Calculated properties

Q: What does PBEsol give for cubic ZrFeBi (F-43m)?
A: The maximum local moment m_max is 1.18 μ_B, the spontaneous magnetization is 0.20 T, the absolute DOS spin polarization at EF is 99 % and the FM stabilisation energy against the most favourable competing order is 31 meV per magnetic atom.

Q: What does r²SCAN0 give for wollastonite-2M (CaSiO3)?
A: The net magnetic moment μ is 0.00 μ_B/atom.

Task: estimate the r²SCAN result for Ti2Fe3IrSi2 (Pn-3m).
Answer: average volume per atom 12.2 Å³/atom

Q: What does r²SCAN give for SrAl2Si2 (P-3m1)?
A: The average volume per atom is 22.6 Å³/atom.

Q: What does PBEsol give for tetragonal CoPd6AuSe4S4 (P-4)?
A: The E_f is -0.28 eV atom⁻¹.

Task: estimate the a photovoltaic cell's simulation (drift-diffusion, with HSE06's gap and AMSET on r²SCAN's bands) result for orthorhombic Ba4As2Te (Pnma).
Answer: power conversion efficiency under 638 nm laser illumination 36.2 %, fill factor under 638 nm laser illumination 75 %, Jsc/Pin (638 nm laser) 401 mA/W and Voc (638 nm laser) 1.20 V

Task: estimate the r²SCAN result for trigonal Ag2ReCl6 (P-31m).
Answer: maximum local moment m_max 1.78 μ_B, spontaneous magnetization 0.00 T and FM stabilisation energy against the most favourable competing order -6 meV per magnetic atom

Task: estimate the r²SCAN result for orthorhombic Ce2ReN3 (Immm).
Answer: average volume per atom 14.1 Å³/atom